formula	symmetry	case	method	remark	result
trigonal YTiTaO6 (yttrium titanium tantalate)	P3, #143	-	HSE06, on the structure from r2SCANh	-	optical dielectric constant ε_∞ calculated with HSE06 4.27
B3AsSe2	R3m	-	r2SCAN+rVV10	-	cell volume per atom 15 Å³ per atom
La3AlTe6	Cmc21	-	DFT-r2SCAN	-	bulk modulus B 38 GPa
rhombohedral Ru2SeS3	R-3, #148	-	DFT-r2SCAN	-	ρ 6.67 g cm⁻³; formation energy with respect to competing phases 45 meV per atom; cohesion energy 4.60 eV atom⁻¹
Ti8O5N3F8	P4/mmm	-	DFT-PBEsol	-	ρ 4.30 g cm⁻³; formation energy with respect to competing phases 66 meV per atom; DOS at the Fermi level 0.26 per eV per atom
ZrNb9	P4/m	(211) surface	DFT-r2SCAN	-	surface formation energy 2.4 J m⁻²
tetragonal Cu7Mn	I4/mmm, #139	-	DFT-r2SCAN	-	ρ 8.74 g cm⁻³; formation energy with respect to competing phases 14 meV per atom; cohesion energy 3.82 eV atom⁻¹; DOS at the Fermi level 0.31 per eV per atom
CuGeAsSe	R3m	-	r2SCAN, for the best-conducting or the mean polarisation	above a zero of ε1 at 0.49 eV that is too damped to count	lowest plasmon energy for the most conductive or the average polarisation 17.42 eV
triclinic NH4Zn4RhZr3F24	P1, #1	(010) slab	r2SCAN+rVV10	may be polar	surface formation energy 0.5 J m⁻²
hexagonal NiSrH3	P63/mmc, #194	(0001) slab, no spin	DFT-r2SCAN	-	work function φ 1.9 eV
rhombohedral Bi2YSe4	R-3m, #166	-	r2SCAN+D4	-	ρ 6.63 g cm⁻³; formation energy with respect to competing phases 155 meV per atom; DOS at the Fermi level 0.51 per eV per atom
SrZrSeS2	Pnma	-	r2SCANh	-	ΔE_f -2.0 eV atom⁻¹
orthorhombic Ga3Ni8Ti	Immm, #71	-	DFT-r2SCAN	-	cell volume per atom 11 Å³ per atom
monoclinic FeOF (iron oxyfluoride)	P21/m, #11	-	r2SCAN+U+rVV10	-	magnetic moment per atom 0.0 Bohr magnetons per atom
cubic Nb4ZnS8	F-43m, #216	-	r2SCAN+rVV10	-	ΔE_f -1.2 eV atom⁻¹
olivine-type Mn2GeTe4	-	(100) slab	DFT-r2SCAN	-	work function φ 5.0 eV
hexagonal BeTiGe	P63/mmc, #194	spin-orbit: if heavy	DFT-r2SCAN	-	lowest principal value of ρ_e-ph at 300 K from r2SCAN with any correction for spin-orbit interaction 16.44 μΩ·cm; r2SCAN electrical resistivity anisotropy ratio (max/min, including any SOC correction) 1.16; Ziman resistivity ρ_e-ph at T = 77 K 1.68 μΩ·cm; temperature coefficient of the phonon-limited resistivity at 300 K (r2SCAN, with any spin-orbit correction) 0.413 % per K; r2SCAN Drude scattering time τ of electrons at 300 K, including any SOC correction 33.8 fs; unscreened plasma frequency (r2SCAN, spin-orbit corrected where applicable) 2.83 eV
tetragonal Na4Fe3Ge3O15	P-4, #81	-	r2SCAN+U	-	cell volume per atom 16 Å³ per atom
cubic V2Nb	Fd-3m, #227	-	r2SCAN+rVV10	-	ρ 7.19 g cm⁻³; formation energy with respect to competing phases 14 meV per atom; cohesion energy 5.56 eV atom⁻¹; DOS at the Fermi level 1.73 per eV per atom
Ag3Ru4Te9Br	P21	-	r2SCAN+rVV10	-	cell volume per atom 23 Å³ per atom
monoclinic TiYLuBaO6	Pc, #7	-	r2SCAN with the gap of HSE06, with independent particles	-	max. principal optical refractive index extrapolated to zero photon energy 2.10; single-oscillator energy E_0 8.9 eV
tetragonal BiMn2Te	P4/nmm, #129	-	DFT-r2SCAN	-	magnetic moment per atom 0.0 Bohr magnetons per atom
MgZnAs2	Pca21	start: r²SCAN, carriers: holes	G0W0@r2SCAN	-	G₀W₀ quasiparticle hole mass in the direction of smallest mass 0.18 mₑ; G0W0 hole effective mass along the heaviest direction 0.62 mₑ; assured DOS mass m_d* for holes from G₀W₀ 0.38 mₑ; N_v*K* (holes, G_0W_0) 1.2; assured hole complexity factor (G0W0) 1.2
orthorhombic Sr4Ba2Ge3N4	Ccce, #68	temperature: 300, bands: hse06, doping: 20	Boltzmann transport in two models of scattering (r2SCAN's bands fitted to HSE06's, with spin-orbit coupling)	-	dual-sign Seebeck coefficient at 300 K 185 μV/K
rhombohedral HfCaGe2S6	R3, #146	-	DFT-r2SCAN	-	ΔE_f -1.1 eV atom⁻¹
orthorhombic MoAlO4	Cmmm, #65	-	r2SCAN+U	without scattering by spins	a-axis lattice thermal conductivity κ_lat at 300 K (r2SCAN+U, phonon BTE) 23.21 W/m-K; lattice thermal conductivity along the b axis at 300 K (BTE, r2SCAN+U) 18.26 W/m-K; κ_L along c at 300 K (r2SCAN+U, phonon BTE) 23.87 W/m-K; largest eigenvalue of κ_lat (r2SCAN+U, phonon BTE, T = 300 K) 23.87 W/m-K; average lattice thermal conductivity of the isotopically pure crystal at 300 K (BTE, r2SCAN+U) 22.45 W/m-K
triclinic Ta2Hf2CaSr2O12	P1, #1	-	DFT-r2SCAN	-	magnetic moment per atom 0.0 Bohr magnetons per atom
cubic Os8Hf7Sc	Pm-3m, #221	-	DFT-r2SCAN	-	cell volume per atom 17 Å³ per atom
tetragonal SnNb2Ta	P42/mmc, #131	-	DFT-r2SCAN	-	bulk modulus B 178 GPa
orthorhombic Fe3Sb	Pmmn, #59	-	DFT-r2SCAN	the magnetic order is undecided	magnetic moment per atom 1.9 Bohr magnetons per atom
orthorhombic Si2B2O7	Pmn21, #31	temperature: 300	Boltzmann equation in PET-MAD, on a structure that the potential relaxed and DFT didn't	-	mean lattice thermal conductivity κ_L at 300 K (BTE, machine learning potential) 18.40 W/m-K; lattice contribution to the thermal conductivity at 300 K, maximum over all directions (Boltzmann transport, machine-learnt potential) 20.81 W/m-K; κ_L along the lowest-κ direction at 300 K (MLIP, BTE) 14.56 W/m-K; max/min LTC anisotropy at 300 K (MLIP-BTE) 1.43; direction-averaged LTC in the isotopically pure limit at 300 K (MLP-based phonon BTE) 18.52 W/m-K; mean relative phonon linewidth at 300 K (BTE, machine-learning potential) 0.85 %
monoclinic Ta2Zr2HfO11	C2, #5	-	DFT-r2SCAN	-	ΔE_f -3.4 eV atom⁻¹